First-principles data

[r2SCAN+D3(BJ)] MoSeS (molybdenum sulfide selenide) in C2/m, (100)-plane biaxial strain: +1%: longest Mo–neighbour distance in the first coordination sphere = 2.537 Å, strain along the (100) plane normal = -0.439 %
[DFT-r2SCAN] Nb₃Mo₃AgAl in Pmm2: longest Mo–neighbour distance in the first coordination sphere = 3.170 Å